Calculated properties

Formula & Symmetry & Case & Method & Remark & ΔE_f [eV] \\
\hline
cubic CoMg & Fd3̄m, cubic & neutral Co-on-Mg antisite defect, in the cobalt-rich limit, using a cell of 24 atoms & TM & doubtful: it includes the strain energy of another functional's geometry & 0.93 \\